r2SCAN meta-GGA run on BaCaCuZn4Ge3 [P-4m2], +1.5% biaxial strain in the (001) plane finished: (001) out-of-plane strain = -1.578 %
r2SCAN meta-GGA run on Pt2Ni3Al5 [C2/m], -1.5% biaxial strain in the (001) plane finished: (001) out-of-plane strain = 1.220 %
r2SCAN meta-GGA run on MnPd4Ti3 [P4/mmm], -2.4% biaxial strain parallel to (001) finished: (001) out-of-plane strain = 3.698 %
r2SCAN meta-GGA run on Al3Co3NbTa [P4mm], -1% biaxial strain parallel to (001) finished: (001) out-of-plane strain = 1.238 %
DFT (PBEsol) run on CoPt4 [I4/mmm], +1.6% biaxial strain parallel to (001) finished: (001) out-of-plane strain = -1.966 %
r2SCAN+rVV10 run on ordered Sn0.625Ge0.375O [P4mm], -0.75% biaxial strain parallel to (001) finished: (001) out-of-plane strain = 0.590 %
HSE06 hybrid DFT run on Co2Si3W [P-4m2], -0.8% biaxial strain parallel to (001) finished: (001) out-of-plane strain = 0.632 %
HSE06 hybrid DFT run on Ca4SSb2 [I-42d], +0.5% biaxial strain parallel to (001) finished: (001) out-of-plane strain = -0.245 %
DFT (PBEsol) run on Co4CuPt5 [P4/mmm], +1% biaxial strain parallel to (001) finished: (001) out-of-plane strain = -1.190 %
DFT (PBEsol) run on Ti2Cu3 [I4/mmm], +0.5% biaxial strain in the (001) plane finished: (001) out-of-plane strain = -0.686 %
r2SCAN meta-GGA run on IrPtNi3Al5 [P4mm], +2.4% biaxial strain in the (001) plane finished: (001) out-of-plane strain = -3.137 %
r2SCAN meta-GGA run on YRuPO [P4/nmm], -1% biaxial strain in the (001) plane finished: (001) out-of-plane strain = 1.140 %
DFT (PBEsol) run on Al4CoFeIr4Ni2Zr4 [I-42m], +4.5% biaxial strain parallel to (001) finished: (001) out-of-plane strain = -5.401 %
DFT (PBEsol) run on V2CoNiSi2 [P-4m2], +0.5% biaxial strain in the (001) plane finished: (001) out-of-plane strain = -0.438 %
DFT (PBEsol) run on Fe6GaGe [P4/mmm], -1.5% biaxial strain parallel to (001) finished: (001) out-of-plane strain = 1.908 %
r2SCAN+D3(BJ) run on Se3Sn4Ta4Te [I4mm], -2% biaxial strain parallel to (001) finished: (001) out-of-plane strain = 0.777 %
r2SCAN meta-GGA run on Cu6IrNi [P4/mmm], -1% biaxial strain parallel to (001) finished: (001) out-of-plane strain = 1.870 %
r2SCAN meta-GGA run on Ag2O4Sc [I41/a], +2% biaxial strain parallel to (001) finished: (001) out-of-plane strain = -1.616 %
r2SCAN meta-GGA run on CrPbRh2 [I4/mmm], +2% biaxial strain parallel to (001) finished: (001) out-of-plane strain = -2.332 %
r2SCAN meta-GGA run on Mg5NiIn [P4/mmm], +0.75% biaxial strain in the (001) plane finished: (001) out-of-plane strain = -0.800 %
r2SCAN meta-GGA run on Ta2Ni3 [P4/nmm], +1% biaxial strain in the (001) plane finished: (001) out-of-plane strain = -0.835 %
r2SCAN meta-GGA run on AlAu2GaY [P4/nmm], +0.8% biaxial strain parallel to (001) finished: (001) out-of-plane strain = -1.009 %
DFT (PBEsol) run on CoPt6Sn [P4/mmm], -1% biaxial strain parallel to (001) finished: (001) out-of-plane strain = 1.303 %
r2SCAN meta-GGA run on PdCu2Al3 [P4/mmm], -1.6% biaxial strain in the (001) plane finished: (001) out-of-plane strain = 3.093 %